First-principles data

With optB88-vdW//rev-vdW-DF2, we obtain for IrCl(CO)$_{3}$ adsorbed on Si-terminated IrSi(011) (axes b < a < c) with 7.6 I per nm² adsorbed beforehand (lateral cell area: 1.57 nm²) (remark: the same calculation in rev-vdW-DF2 missed its lab check on clean surfaces; an adsorbed state may be short-lived; it may split as it lands; it binds differently on the clean surface) a ΔΔE_ads vs. clean surface (positive = weaker binding) of 2.13 eV.
Calculations on a struck W lattice atom in WSe$_{2}$ (2H, bonded to 6 Se, 150-atom periodic cell, 0 K, lattice optimised with r2SCAN+rVV10, four-index PKA direction [-1 0.5 0.5 0.29], 24° from the closest bond, path 1.0 Å from the Se atom lying 2.3 Å ahead, E$_{R}$ = 35.7 eV (single run)) with r2SCAN molecular dynamics yield a kinetic energy of the primary knock-on atom at 95.71 fs of 3.65 eV, a kinetic energy of the primary knock-on atom at 144.13 fs of 2.15 eV, a kinetic energy of the primary knock-on atom at 210.34 fs of 0.32 eV, a kinetic energy of the primary knock-on atom at 314.38 fs of 0.86 eV, a kinetic energy of the primary knock-on atom at 471.88 fs of 0.70 eV and a kinetic energy of the primary knock-on atom at 704.38 fs of 0.25 eV.
With r2SCAN+rVV10, we obtain for the reaction SbH2* → SbH* + H* (decomposition of an adsorbed fragment; the group's H moves to a surface Ge atom that is bonded to its site, and its Sb atom bonds to a surface Ge atom that is bonded to its site) at neighbouring atoms of two dimers in one row (Ge-SbH2 and Ge-H) on otherwise clean Ge(001)-2×1 (2.56 nm² cell) (remark: a state with two lone dangling bonds may have a lower, spin-polarized form) a change in zero-point energy on reaction of 0.03 eV.
Calculations on cleavage through a sheet of V on Ru sites in the (0001) plane of Ru [P63/mmc] (3.95 V per nm² or 1 per 4 primitive cells of the plane, neutral cell, cut between atomic planes 2.13 Å apart, with V in the crystal before cleaving) with r2SCAN (remark: r2SCAN probably overstates the clean faces' magnetism) yield a q$_{Bader}$(V) of 1.16 e, a shortest V-Ru interatomic distance of 2.636 Å and an expansion perpendicular to the sheet of -0.05 Å.
Calculations on the band of the O-H stretch of hydrogen-bonded OH bonded to three La (one mode per cell) at the reacting site after the step O-H* + MoO2Cl2 → O-MoO2Cl* + HCl on hydroxylated hexagonal La2O3(0001), with 10.0 OH per nm² (1.2 nm² cell) with PBEsol (remark: not checked against measurements; one of several forms of this termination; the product may have lower forms) yield a per-cell infrared absorption intensity for light polarized normal to the surface of 24 km/mol.
With HSE06 on r2SCAN geometries, we obtain for an O atom (bonded to 1 In, 1 Ga and 1 Zn; 2.99 Å from the defect) at two interstitial H from a split H2 (charge 0; as one H on metal and a hydroxyl; the metals nearest to either H are Zn at 1.6 Å, In at 2.7 Å, In at 2.8 Å, Zn at 2.8 Å and In at 3.1 Å) in amorphous In-Ga-Zn oxide (In:Ga:Zn = 2:1:2) (remark: such values missed their lab check; a learned potential made the glass) a ¹⁷O NMR quadrupolar coupling parameter C_Q of 4.99 MHz.
Calculations on the etch step (*N)2(*NH)SiF + HF(g) → (*N)2SiF2···*NH2 (HF adding across the Si-N back bond (to *NH); biaxially strained by +4%) on β-Si$_{3}$N$_{4}$(0001) with surface group densities of 6.0 nm⁻² for NH$_{2}$ and 6.0 nm⁻² for NH (1.62 nm² slab model) with transition-state theory on rev-vdW-DF2//r2SCAN+rVV10 (remark: r2SCAN+rVV10 missed its lab check on barriers; a higher saddle may lie on the way) yield a log base 10 of the per-second reaction rate constant of the adsorbed species at 25 °C of -9.5, a log base 10 of the per-second reaction rate constant of the adsorbed species at 250 °C of -0.1 and a log base 10 of the per-second reaction rate constant of the adsorbed species at 600 °C of 4.9.
Calculations on CoCp2 adsorbed on bare MgO(100) (molecularly adsorbed at 0.71 per nm²) with rev-vdW-DF2//r2SCAN+rVV10 (remark: not checked against measurements) yield an energy of adsorption, negative when adsorption is favorable of -0.43 eV.